DFT results

ZrN (space group Fm-3m), free-standing 1.19 nm thick (111) film, 9 atomic layers, both faces Zr-terminated, 300 K, current along [1-21] | RPBE on rescaled r2SCAN geometries (remark: not checked against measurements) | width-normalised Sharvin conductance G_Sh/W 8.24 G₀/nm | specific ballistic conductance G_b/A 0.533 ×10¹⁵ S/m² | ratio of ballistic conductance per cross-sectional area to that of the bulk 0.476 | σ/σ_bulk in the constant relaxation time approximation with τ = τ_bulk 0.196 | percentage of ballistic conductance carried by majority-spin electrons 40 %
Rh (rhodium) (space group Fm-3m, #225), free-standing (110) slab, 0.67 nm thick,, 5 atomic planes, ordered array of 9.8 O adatoms per nm² on the upper surface, at 300 K, current flow in the [001] direction | PBEsol on rescaled r2SCAN geometries (remark: not checked against measurements; functionals differ widely on its moments) | ballistic conductance per width G/W at -0.2 eV relative to the Fermi level 8.79 G₀/nm | ballistic conductance per width G/W at -0.1 eV relative to the Fermi level 8.13 G₀/nm | ballistic conductance per width G/W at +0.1 eV relative to the Fermi level 8.53 G₀/nm | ballistic conductance per width G/W at +0.2 eV relative to the Fermi level 8.24 G₀/nm